Simulation summary

| formula | space group | case | theory | result |
|---|---|---|---|---|
| Ba3Lu2S6 | I4/mmm | - | HSE06 hybrid DFT | calculated smallest direct gap 2.448 eV; median energy of the optical transitions 6.973 eV |
| tetragonal K₂CdGeSe₄ | I-4, #82 | - | TPSSh | calculated smallest direct gap 2.449 eV; median energy of the optical transitions 6.027 eV |
| orthorhombic KTlAu₂I₄ | I222, #23 | -3.6% equibiaxial strain in (010) | HSE06 hybrid DFT | calculated smallest direct gap 3.522 eV; energy relative to the unstrained cell 3.744 meV/atom; mean in-plane stress, positive in tension -0.462 GPa |
| orthorhombic AlGaSe₃ | Pmm2, #25 | - | MGGAC | calculated smallest direct gap 2.124 eV |